Calculated properties

With r²SCAN, we obtain for IrTiLa (P4/nmm) an average volume of lanthanum atoms by Bader partitioning of 24.3 Å^3, an average volume of titanium atoms by Bader partitioning of 10.9 Å^3 and an average volume of iridium atoms by Bader partitioning of 31.8 Å^3.
Calculations on In5NbSc6 (Cmmm) with r²SCAN yield an average volume of scandium atoms by Bader partitioning of 13.0 Å^3, an average volume of niobium atoms by Bader partitioning of 29.0 Å^3 and an average volume of indium atoms by Bader partitioning of 31.3 Å^3.
With r²SCAN, we obtain for Mo3Ti2Si3 (Ibam) an average volume of titanium atoms by Bader partitioning of 10.0 Å^3, an average volume of molybdenum atoms by Bader partitioning of 15.6 Å^3 and an average volume of silicon atoms by Bader partitioning of 16.4 Å^3.
Calculations on CaPt2Al3 (P6/mmm) with r²SCAN yield an average volume of calcium atoms by Bader partitioning of 13.2 Å^3, an average volume of platinum atoms by Bader partitioning of 32.9 Å^3 and an average volume of aluminum atoms by Bader partitioning of 9.3 Å^3.
With r2SCAN+rVV10, we obtain for AcNaRb2Cl6 (P21/c) an average volume of rubidium atoms by Bader partitioning of 28.7 Å^3, an average volume of sodium atoms by Bader partitioning of 9.1 Å^3, an average volume of actinium atoms by Bader partitioning of 24.1 Å^3 and an average volume of chlorine atoms by Bader partitioning of 37.3 Å^3.
With r²SCAN, we obtain for BiIrTi (F-43m) an average volume of titanium atoms by Bader partitioning of 11.4 Å^3, an average volume of iridium atoms by Bader partitioning of 25.6 Å^3 and an average volume of bismuth atoms by Bader partitioning of 24.6 Å^3.
Calculations on GaRuCoY2 (Imm2) with r²SCAN yield an average volume of yttrium atoms by Bader partitioning of 16.1 Å^3, an average volume of cobalt atoms by Bader partitioning of 19.2 Å^3, an average volume of ruthenium atoms by Bader partitioning of 25.5 Å^3 and an average volume of gallium atoms by Bader partitioning of 20.4 Å^3.
Calculations on Zn4CuTi5 (Pmma) with r²SCAN yield an average volume of titanium atoms by Bader partitioning of 12.3 Å^3, an average volume of copper atoms by Bader partitioning of 17.5 Å^3 and an average volume of zinc atoms by Bader partitioning of 18.4 Å^3.
Calculations on Cu5Si2S7 (C2) with r²SCAN yield an average volume of copper atoms by Bader partitioning of 13.2 Å^3, an average volume of silicon atoms by Bader partitioning of 6.3 Å^3 and an average volume of sulfur atoms by Bader partitioning of 23.6 Å^3.
With r²SCAN, we obtain for WInYO6 (P42nm) an average volume of yttrium atoms by Bader partitioning of 12.4 Å^3, an average volume of indium atoms by Bader partitioning of 11.8 Å^3, an average volume of tungsten atoms by Bader partitioning of 8.6 Å^3 and an average volume of oxygen atoms by Bader partitioning of 13.9 Å^3.
Calculations on La3Pt4In7 (C2/m) with r²SCAN yield an average volume of lanthanum atoms by Bader partitioning of 22.5 Å^3, an average volume of platinum atoms by Bader partitioning of 27.0 Å^3 and an average volume of indium atoms by Bader partitioning of 21.3 Å^3.
Calculations on Ag4Y3 (I4/mmm) with r²SCAN yield an average volume of yttrium atoms by Bader partitioning of 19.0 Å^3 and an average volume of silver atoms by Bader partitioning of 25.5 Å^3.